Simulation summary

RPBE run on monoclinic CaAl2O4 in P2_1/m, compare: mixture finished: electronic band gap from the Hammer–Hansen–Nørskov (RPBE) functional = 4.99 eV